First-principles data

## gallium(III) nitride, substitutional scandium on the gallium site next to a native nitrogen interstitial, in its lowest form at each charge
r2SCAN meta-GGA results
remark: not checked against measurements
charge-state -1 relaxation volume, Fermi level pinned to the valence band edge: 16.5 Å³
relaxation volume at charge -1, Fermi level at the bottom of the conduction band: 10.8 Å³
dE_f/dε_∥ ((001) biaxial strain, tension positive, charge state -1, EF = E_VBM): -381 meV/%
dE_f/dε for uniaxial stress ∥ [100] (ε > 0 in tension, q = -1, EF = E_VBM, min. over orientations): -199 meV/%
maximum strain derivative of the defect formation energy over orientations, uniaxial tension along [100], charge state -1, Fermi level at the VBM: -73 meV/%

## monoclinic hafnium dioxide, substitutional scandium on the hafnium site next to substitutional silicon on the hafnium site, in its lowest form at each charge
DD-r²SCAN results
remark: not checked against measurements
charge-state -2 relaxation volume, Fermi level pinned to the valence band edge: 7.4 Å³
relaxation volume at charge -2, Fermi level at the bottom of the conduction band: 4.9 Å³

## 4H-carborundum, substitutional phosphorus on the silicon site next to a silicon monovacancy, in its lowest form at each charge
r2SCAN meta-GGA results
remark: not checked against measurements
charge-state -1 relaxation volume, Fermi level pinned to the valence band edge: 0.5 Å³
relaxation volume at charge -1, Fermi level at the bottom of the conduction band: 0.2 Å³
dE_f/dε_∥ ((001) biaxial strain, tension positive, charge state -1, EF = E_VBM): 20 meV/%
dE_f/dε for uniaxial stress ∥ [100] (ε > 0 in tension, q = -1, EF = E_VBM, min. over orientations): 1 meV/%
maximum strain derivative of the defect formation energy over orientations, uniaxial tension along [100], charge state -1, Fermi level at the VBM: 21 meV/%

## alpha-aluminium oxide, substitutional calcium on the aluminum site next to substitutional germanium on the aluminum site, in its lowest form at each charge
HSE06 hybrid DFT results
remark: not checked against measurements
charge-state +1 relaxation volume, Fermi level pinned to the valence band edge: 13.7 Å³
relaxation volume at charge +1, Fermi level at the bottom of the conduction band: 21.9 Å³

## monoclinic zirconium oxide, substitutional niobium on the zirconium site next to substitutional scandium on the zirconium site, in its lowest form at each charge
r2SCAN meta-GGA results
remark: the pair may not be bound; not checked against measurements
charge-state -2 relaxation volume, Fermi level pinned to the valence band edge: 2.9 Å³
relaxation volume at charge -2, Fermi level at the bottom of the conduction band: 2.7 Å³

## gallium(III) arsenide, gallium monovacancy next to a hydrogen interstitial, in its lowest form at each charge
HSE06 hybrid DFT results
remark: the spin is unsure
relaxation volume of the defect with charge 0: -4.9 Å³
rate of change of formation energy with (001) in-plane biaxial tensile strain at charge 0: 25 meV/%
strain derivative of the defect formation energy for uniaxial stress along [110] (tensile strain positive), charge state 0, minimum over defect orientations: -5 meV/%
strain derivative of the defect formation energy for uniaxial stress along [110] (tensile strain positive), charge state 0, maximum over defect orientations: 30 meV/%